Computed values

According to SCAN, MgScIrPb (F-43m) (in the MgScIrSn lattice) has a calculated Eg^dir of 0.743 eV.
According to HSEsol, CsZnAs (P63/mmc) has a calculated Eg^dir of 1.019 eV.
At the M05-2X level, Mg3Te2S (Cc) (+1.5% biaxial strain parallel to (001)) shows a calculated Eg^dir of 5.017 eV.
At the MN12-SX level, rhombohedral LiNbO3 (R3c) (+1% biaxial strain parallel to (0001)) shows a calculated Eg^dir of 5.398 eV. In the lab, unstrained LiNbO3 (R3c) shows a smallest direct gap of 3.8 eV (single crystal, optical absorption).
According to HSE06 hybrid DFT, Ba2GeO4 (I4/mmm) (+2% uniaxial strain along [001]) has a calculated Eg^dir of 4.496 eV, an E_strain of 2.005 meV/atom and a uniaxial stress σ (positive in tension) of 2.065 GPa.
At the HSE06 hybrid DFT level, Cs2P2SO5 (Imm2) shows a calculated Eg^dir of 5.554 eV.
According to revTPSS, TlAlS2 (I-4m2) (in the KAlS2 lattice) has a calculated Eg^dir of 2.313 eV.
According to HSE06 hybrid DFT, KNa2AuO2 (Pnnm) has a calculated Eg^dir of 3.505 eV.